First-principles data

Formula	Case	Functional	Remark	Result
bare a-HfO2	inhibitor layer of aniline (bound by aniline → C6H6N* + H*), 1.19 nm² supercell	optB88-vdW//r2SCAN+rVV10	r2SCAN+rVV10 missed its lab check on layers' densities and losses; one patch of a glass that a learned potential made	saturated surface coverage, with filling stopped when sites run out or the energy gain per further molecule is more than 0.5 eV below that of the first 1.7 molecules per nm²
Ru (0001), bare	inhibitor layer of CF3C2H4SH (bound by CF3C2H4SH → C3H4SF3* + ½ H2), 1.57 nm² supercell	RPBE//r2SCAN+rVV10	r2SCAN+rVV10 missed its lab check on layers' densities and losses	saturated surface coverage, with filling stopped when sites run out or the energy gain per further molecule is more than 2.0 eV below that of the first 4.4 molecules per nm²
Cu (111), bare	inhibitor layer of butylsilane (bound by SiH3(nBu) → SiC4H11* + ½ H2), 1.48 nm² supercell	optB88-vdW//r2SCAN+rVV10	r2SCAN+rVV10 missed its lab check on layers' densities and losses; a denser layer of further products may form	saturated surface coverage, with filling stopped when sites run out or the energy gain per further molecule is more than 0.8 eV below that of the first 6.1 molecules per nm²
methylated amorphous SiO2 (a model of SiOCH), with 2.8 Si-CH3 and 1.4 OH per nm²	inhibitor layer of (diethylamino)trimethylsilane (bound by SiMe3(NEt2) + H* → SiC3H9* + C4H11N), 1.45 nm² cell	optB88-vdW//r2SCAN+rVV10	r2SCAN+rVV10 missed its lab check on layers' densities and losses; another form might fill its gaps; one patch of a glass that a learned potential made; the slab may have a lower form	saturated surface coverage, with filling stopped when sites run out or the energy gain per further molecule is more than 0.5 eV below that of the first 0.7 molecules per nm²
Mo (110), bare	inhibitor layer of bis(dimethylamino)dimethylsilane (bound by SiMe2(NMe2)2 → SiC6H17N2* + ½ H2), 1.54 nm² supercell	rev-vdW-DF2//r2SCAN+rVV10	r2SCAN+rVV10 missed its lab check on layers' densities and losses; the full layer is bonded otherwise than a lone molecule	saturated surface coverage, with filling stopped when sites run out or the energy gain per further molecule is more than 1.5 eV below that of the first 2.0 molecules per nm²
bare TiN(100)	inhibitor layer of trimethylamine (bound by NMe3 → C3H8N* + ½ H2), 1.78 nm² cell	rev-vdW-DF2//r2SCAN+rVV10	r2SCAN+rVV10 missed its lab check on layers' densities and losses; its electronic state is in doubt; this layer may not form	saturated surface coverage, with filling stopped when sites run out or the energy gain per further molecule is more than 0.5 eV below that of the first 2.8 molecules per nm²
hydroxylated (0001) face of hexagonal La2O3 at an areal OH density of 10.0 nm⁻²	inhibitor layer of butanethiol (bound by BuSH + OH* → C4H9S* + H2O), 1.20 nm² supercell	rev-vdW-DF2//r2SCAN+rVV10	r2SCAN+rVV10 missed its lab check on layers' densities and losses; the slab has a lower form	saturated surface coverage, with filling stopped when sites run out or the energy gain per further molecule is more than 1.0 eV below that of the first 5.8 molecules per nm²
H/Si(100)-(2×1) at one H per dimer atom	inhibitor layer of butanal (bound by butanal + H* → C4H9O*), 1.18 nm² supercell	optB88-vdW//r2SCAN+rVV10	r2SCAN+rVV10 missed its lab check on layers' densities and losses; this layer may not form	saturated surface coverage, with filling stopped when sites run out or the energy gain per further molecule is more than 0.5 eV below that of the first 6.8 molecules per nm²
a-Al2O3 slab with 7.2 surface OH per nm²	inhibitor layer of methanesulfonic acid (bound by MeSO3H + OH* → CH3SO3* + H2O), 1.11 nm² supercell	r2SCAN+rVV10	this method missed its lab check on layers' densities and losses; one patch of a glass that a learned potential made; the slab has a lower form	saturated surface coverage, with filling stopped when sites run out or the energy gain per further molecule is more than 1.0 eV below that of the first 3.6 molecules per nm²